Calculated properties

Compound	Symmetry	Case	Theory	Remark	Result
TiMo	Fd-3m	-	PBEsol+SOC	-	DOS near E_F (about ±0.2 eV) 1.541 states/eV per atom; Fermi velocity averaged over the Fermi surface 3.908 10⁵ m/s
ordered W0.25Mo0.75	#65	-	r²SCAN+SOC	-	DOS near E_F (about ±0.2 eV) 0.531 states/eV per atom; Fermi velocity averaged over the Fermi surface 7.422 10⁵ m/s
Mo3W5	C2	-	GGA-PBEsol	-	DOS near E_F (about ±0.2 eV) 0.530 states/eV per atom; Hill shear modulus 140.6 GPa; polycrystalline Young's modulus (Hill) 365.8 GPa; isotropic Poisson ratio (VRH) 0.301; polycrystalline longitudinal elastic wave velocity v_l 5.540 km s⁻¹; polycrystalline shear wave velocity 2.954 km s⁻¹
rhombohedral LaCuO3	-	uniaxially strained by -1.2% along [0001]	WC	-	DOS near E_F (about ±0.2 eV) 0.277 states/eV per atom
Hf3Zn2In	#123	-	optB88-vdW	-	DOS near E_F (about ±0.2 eV) 0.828 states/eV per atom
Ca2AlN4	#139	-	GGA-PBEsol	-	DOS near E_F (about ±0.2 eV) 0.847 states/eV per atom
ordered Zr0.5Ti0.5Si	#38	-	r2SCAN meta-GGA	-	DOS near E_F (about ±0.2 eV) 0.309 states/eV per atom; Fermi velocity averaged over the Fermi surface 3.920 10⁵ m/s; direction-averaged ω_p 3.197 eV; ρ × λ (directional average) 24.42 10⁻¹⁶ Ω m²; relative total energy (Pmn21 phase taken as zero) 23.15 meV atom⁻¹
Hf2Sn2O	#123	-	HSE06 hybrid DFT	-	DOS near E_F (about ±0.2 eV) 0.354 states/eV per atom; elastic stiffness constant C11 107.7 GPa; elastic stiffness constant C12 108.0 GPa; elastic stiffness constant C13 76.32 GPa; elastic stiffness constant C33 334.9 GPa; elastic stiffness constant C44 25.89 GPa
Pd7Sb	#225	-	GGA-PBEsol	-	DOS near E_F (about ±0.2 eV) 1.194 states/eV per atom; Hill shear modulus 44.54 GPa; polycrystalline Young's modulus (Hill) 124.0 GPa; elastic stiffness constant C11 222.1 GPa; elastic stiffness constant C12 176.7 GPa; elastic stiffness constant C44 69.81 GPa
Rh5Cd	#123	uniaxially strained by -1.2% along [110]	optB86b-vdW	-	DOS near E_F (about ±0.2 eV) 1.317 states/eV per atom
TaPt2S3Se3	#156	-	r²SCAN+rVV10	-	DOS near E_F (about ±0.2 eV) 0.242 states/eV per atom
MoSi2-type Au2Al	I4/mmm	+1% biaxial strain in the (001) plane	HSE12	-	DOS near E_F (about ±0.2 eV) 0.205 states/eV per atom; Fermi velocity averaged over the Fermi surface 13.40 10⁵ m/s; strain energy E_s 1.848 meV atom⁻¹; average in-plane stress (tensile positive) 1.732 GPa
WSSe	C2/m	-	rVV10	-	DOS near E_F (about ±0.2 eV) 0.377 states/eV per atom
Cu3Si	Pmmm	-	r2SCAN meta-GGA	-	DOS near E_F (about ±0.2 eV) 0.304 states/eV per atom; Fermi velocity averaged over the Fermi surface 8.457 10⁵ m/s; direction-averaged ω_p 7.774 eV; ρ × λ (directional average) 8.042 10⁻¹⁶ Ω m²
RhCu2	#189	-	HSE06 hybrid DFT	-	DOS near E_F (about ±0.2 eV) 0.427 states/eV per atom; electron spin polarization in an energy window around E_F -41.80 %; highest spin magnetic moment among all atomic sites 0.815 Bohr magnetons
Zr2InC	#160	at the lattice parameters of Nb2InC	optB88-vdW	-	DOS near E_F (about ±0.2 eV) 0.380 states/eV per atom; Fermi velocity averaged over the Fermi surface 4.232 10⁵ m/s
Pt5Au	#123	-	r2SCAN meta-GGA	-	DOS near E_F (about ±0.2 eV) 1.366 states/eV per atom
ordered ZnSe0.5Te0.5	#166	-	DFT-LDA	-	DOS near E_F (about ±0.2 eV) 0.363 states/eV per atom
Ni3InSn2	#191	-	HISS	doubtful	DOS near E_F (about ±0.2 eV) 0.200 states/eV per atom
MoCu4	I4/m	on the lattice of MoNi4	DFT-LDA	-	DOS near E_F (about ±0.2 eV) 0.906 states/eV per atom
Ti4CuZn	P4/mmm	-	GGA-PBEsol	-	DOS near E_F (about ±0.2 eV) 0.893 states/eV per atom; Hill shear modulus 45.54 GPa; polycrystalline Young's modulus (Hill) 122.2 GPa; elastic stiffness constant C11 192.9 GPa; elastic stiffness constant C12 64.87 GPa; elastic stiffness constant C13 124.4 GPa
Hg2Mn3S2Te3	#160	-	GGA-PBEsol	not the ground state	DOS near E_F (about ±0.2 eV) 0.319 states/eV per atom; electron spin polarization in an energy window around E_F -49.97 %; highest spin magnetic moment among all atomic sites 4.373 Bohr magnetons
BaCuGaSi2	#119	-	HISS	-	DOS near E_F (about ±0.2 eV) 0.149 states/eV per atom
Nb3NiMo4	P4/mmm	-	HSE06 hybrid DFT	-	DOS near E_F (about ±0.2 eV) 0.575 states/eV per atom
TiAu5	#65	under 20 GPa pressure	HSE06 hybrid DFT	-	DOS near E_F (about ±0.2 eV) 0.332 states/eV per atom; electron spin polarization in an energy window around E_F 6.80 %; highest spin magnetic moment among all atomic sites 0.874 Bohr magnetons
Mg3Zn2Sn	P4/mmm	-	GGA-PBEsol	-	DOS near E_F (about ±0.2 eV) 0.373 states/eV per atom
Y3AgZn3Si2	#189	-	r²SCAN+rVV10	-	DOS near E_F (about ±0.2 eV) 0.239 states/eV per atom
CaAlIn	I4/mmm	-	GGA-PBEsol	-	DOS near E_F (about ±0.2 eV) 0.510 states/eV per atom; Hill shear modulus 26.36 GPa; polycrystalline Young's modulus (Hill) 66.11 GPa; elastic stiffness constant C11 75.54 GPa; elastic stiffness constant C12 28.42 GPa; elastic stiffness constant C13 27.59 GPa
Cu3Si2	R-3m	+3.38% shear strain between [0001] and [1-100]	HSE06 hybrid DFT	-	DOS near E_F (about ±0.2 eV) 0.238 states/eV per atom; strain energy E_s 2.212 meV atom⁻¹; shear stress component 1.662 GPa
In3N2As	I-4m2	-	HSE06 hybrid DFT	-	DOS near E_F (about ±0.2 eV) 0.109 states/eV per atom
Fe2NiGa	F-43m	-	HSE06 hybrid DFT	-	DOS near E_F (about ±0.2 eV) 0.545 states/eV per atom; electron spin polarization in an energy window around E_F -53.06 %; highest spin magnetic moment among all atomic sites 3.143 Bohr magnetons
HfZrRu2Sb2	#115	-	r2SCAN meta-GGA	-	DOS near E_F (about ±0.2 eV) 1.245 states/eV per atom